With PBEsol on rescaled r2SCAN geometries, we obtain for He at a vacancy trap on the Si sublattice of ruthenium silicide RuSi (space group Pm-3m, cubic) (8 Ru and 6 Si around He, counting the energy to form the vacancy, He dissolved from its own gas, removed Si placed in a pure Si reservoir) (remark: not checked against measurements) a solution energy (without zero-point energy) of 2.38 eV and a solution energy (with zero-point energy from r2SCAN) of 2.48 eV.
With RPBE//r2SCAN+rVV10, we obtain for the reaction O-WCl4* + H2O → O-WCl3(OH)* + HCl (co-reactant's ligand exchange; following O-H* + WCl5 → O-WCl4* + HCl; the grafted W is bonded to one O and one OH of the surface) on a-InGaZnO4 with 6.9 OH/nm² (slab model with a 1.16 nm² lateral cell) (remark: r2SCAN+rVV10 missed its lab check on barriers; a higher saddle may lie on the way; a lower path may exist; charge probably enters the slab's conduction band, so it's sensitive to the k-mesh and method; one patch of a glass that a learned potential made; other bonds change too; the barrier may be largely the molecule's release from another site; the reference surface relaxed to a lower form; the starting fragment isn't quite the equation's) an overall barrier (largest rise from any state to a later one, desorption included) of 1.27 eV.